DFT (PBE) predicts that rhombohedral SnZn₄O₅ (R3m) has a theoretical density of 5.657 g/cc, a mean nearest-neighbour distance of 2.032 Å, a lattice parameter a of 3.305 Å, a unit-cell edge length c of 42.84 Å and an average distance from the Sn site to its 4 nearest neighbors of 2.335 Å.

vdW-DF-cx predicts that Mg2Cd3Hg3Se8 (P222) has a volume per atom of 28.6 Å3/atom.

DFT (PBE) predicts that ZrNiAuIn (P4mm) has a density of states within about 0.2 eV of the Fermi energy of 0.436 states/eV per atom and a ⟨vF⟩ of 5.430 10⁵ m/s.

Experimentally, CsPbCl3 (Pm-3m) has a shear modulus of 5.67 GPa (cubic perovskite, single crystal, 323 K, isotropic Hill average from single-crystal elastic constants, ultrasonic pulse). RPBE gives cubic CsPbCl₃ (Pm-3m) a hole effective mass (harmonic mean over directions) of 0.273 m_e, a shear modulus (VRH average) of 8.70 GPa, an isotropic Young's modulus in the Voigt–Reuss–Hill (VRH) scheme of 22.55 GPa, a second-order elastic constant C11 of 39.43 GPa and a second-order elastic constant C12 of 7.97 GPa.

MACE-MPA-0 (machine-learned potential) predicts that MgZn2O3 (P63mc) has a bulk modulus of 128 GPa.

r2SCAN meta-GGA predicts that a freestanding sheet of GeBi₂Te₄ (+3% in-plane biaxial strain) has a computed direct band gap of 1.283 eV.

DFT-LDA gives hcp Al (P6₃/mmc) (+4.5% shear, axes [1-100] and [11-20]) (remark: doubtful: the differences between the cells may be largely numerical noise or rounding) a density of states within about 0.2 eV of the Fermi energy of 0.418 states/eV per atom and a ⟨vF⟩ of 14.83 10⁵ m/s.

DFT (PBE) predicts that orthorhombic MgZr₂TiBi₂ (Immm) has a volume per atom of 23.1 Å3/atom.

PBE+D3(BJ) predicts that trigonal CdZnTe₂ (P3m1) ((0001) biaxial strain, ε∥ = +1.5%, ε⊥ = 0) has an electron effective mass m* of 0.07 m_e.

PET-MAD-S 1.6+D3(BJ) (machine-learned potential) predicts that orthorhombic Cd₄HgS₅ (Imm2) (+2% isotropic strain within the (001) plane) has a volume per atom of 25.3 Å3/atom.

DFT (PBE) gives trigonal In₂BNAs₂ (P3m1) (P = 4.5 GPa) a lattice parameter a of 3.785 Å, a unit-cell edge length c of 9.571 Å, a theoretical density of 5.654 g/cc, a mean nearest-neighbour distance of 2.209 Å and an average distance from the B site to its 4 nearest neighbors of 2.157 Å.

TPSS gives trigonal GeSi₃ (P3m1) a volume per atom of 20.6 Å3/atom.

r2SCAN meta-GGA gives rocksalt SnP (Fm-3m) a density of states within about 0.2 eV of the Fermi energy of 0.304 states/eV per atom and a ⟨vF⟩ of 14.34 10⁵ m/s.

DFT-LDA predicts that monoclinic Sn₃PtSe₈ (C2/m) has a volume per atom of 23.8 Å3/atom.

DFT (PBEsol) predicts that rhombohedral MnCo₃PbGa₃ (R3) (+1% isotropic strain within the (0001) plane) has a volume per atom of 14.0 Å3/atom.

PET-OMat-S (machine-learned potential) gives Pb3SeTe2 (P-6m2) a bulk modulus of 40 GPa.